K3Rh3Te5Se in Cm
functional: r²SCAN+SOC
remark: doubtful: it includes the strain energy of another functional's geometry
ΔE_mix vs. R-3m KRhSe2 and R-3m KRhTe2: 10.50 meV per atom